Computed values

We ran DFT-LDA on Ga2ZnGeO6 (space group No. 164) (remark: doubtful: it includes the strain energy of another functional's geometry) and found that its E_f is -1.83 eV atom⁻¹.

When ordered CuGaSe1.5Te0.5 (space group No. 5) is calculated with vdW-DF3-opt2 (remark: doubtful: it includes the strain energy of another functional's geometry), the E_f is -0.37 eV atom⁻¹.

When Zn5Si (space group No. 189) is calculated with PET-OMat-S (machine-learned potential), the E_f is 0.14 eV atom⁻¹.

We ran GGA-PBEsol on SrCa2AuN (space group P4/mmm) and found that its E_f is -0.71 eV atom⁻¹.

We ran HSE06 hybrid DFT on IrV3GeSi3 (space group No. 146) and found that its E_f is -0.54 eV atom⁻¹.

When AlScGe (space group No. 139) is calculated with rVV10 (remark: doubtful: it includes the strain energy of another functional's geometry), the E_f is -0.54 eV atom⁻¹.

We ran RPA@r2SCAN on ordered Ga0.5Al1.5NP (space group No. 35) and found that its E_f is -0.76 eV atom⁻¹.

When CaSc2Au3 (space group P4/mmm) is calculated with DFT-LDA, the E_f is -0.84 eV atom⁻¹.

We ran BEEF-vdW on ScAgCuMg (space group F-43m) and found that its E_f is -0.22 eV atom⁻¹.

We ran HSE06 hybrid DFT on Ga3Zn3Mo (space group No. 166) (remark: doubtful: it includes the strain energy of another functional's geometry) and found that its E_f is -0.07 eV atom⁻¹.

We ran r2SCAN+rVV10+SOC on Sn2Pb2MgS5 (space group No. 44) and found that its E_f is -0.74 eV atom⁻¹.

We ran HSE06 hybrid DFT on AlAu3 (space group No. 187) and found that its E_f is -0.18 eV atom⁻¹.

We ran PET-OMAD-S (machine-learned potential) on In4NSb3 (space group No. 25) and found that its E_f is 0.09 eV atom⁻¹.

We ran r2SCAN meta-GGA on GaAuCuBO4 (space group No. 82) and found that its E_f is -1.30 eV atom⁻¹.

We ran GGA-PBEsol on BaLaTe2 (space group R-3m) and found that its E_f is -1.68 eV atom⁻¹.

When ordered Cs1.5Rb0.5S (space group No. 115) is calculated with optPBE-vdW, the E_f is -1.18 eV atom⁻¹.

We ran OFR2 on Au2ReTi3 (space group No. 123) and found that its E_f is -0.47 eV atom⁻¹.

When ordered Zr0.5Ti0.5Se2 (space group No. 12) is calculated with rVV10, the E_f is -1.18 eV atom⁻¹.

We ran RPA@r2SCAN on Al3TiRh4 (space group P4/mmm) and found that its E_f is -1.04 eV atom⁻¹.

We ran GAM on Ir3Nb (space group No. 194) and found that its E_f is -0.56 eV atom⁻¹.

When Al6IrSi2 (space group No. 189) is calculated with HSE06 hybrid DFT (remark: doubtful: it includes the strain energy of another functional's geometry), the E_f is -0.33 eV atom⁻¹.

When YLiK2I6 (space group No. 225) is calculated with N12, the E_f is -1.28 eV atom⁻¹.

When Sn4CdTe5 (space group No. 79) is calculated with optB88-vdW (remark: doubtful: it includes the strain energy of another functional's geometry), the E_f is -0.29 eV atom⁻¹.

We ran revTPSS on Ti2HgI4 (space group C2/m) (remark: doubtful: it includes the strain energy of another functional's geometry) and found that its E_f is -0.69 eV atom⁻¹.

We ran r2SCAN+D3(BJ) on ordered Bi2Te2Se0.5S0.5 (space group No. 10) and found that its E_f is -0.35 eV atom⁻¹.

We ran DFT-LDA on CuAgO2 (space group No. 47) and found that its E_f is -0.58 eV atom⁻¹.

When PdIrYLa (space group No. 216) is calculated with vdW-DF-C09 (remark: doubtful: it includes the strain energy of another functional's geometry), the E_f is -0.74 eV atom⁻¹.

We ran DFT-LDA on AlHf2 (space group No. 194) and found that its E_f is -0.29 eV atom⁻¹.

We ran r2SCAN+D3(BJ)-ATM on RhIrHf2 (space group No. 225) and found that its E_f is -0.94 eV atom⁻¹.

When RhMoVTa (space group No. 216) is calculated with HSE06 hybrid DFT, the E_f is -0.30 eV atom⁻¹.

We ran r2SCAN meta-GGA on SnCdSTe (space group No. 25) and found that its E_f is -0.42 eV atom⁻¹.

We ran r2SCAN+D3(BJ) on BaO4 (space group No. 10) and found that its E_f is -1.06 eV atom⁻¹.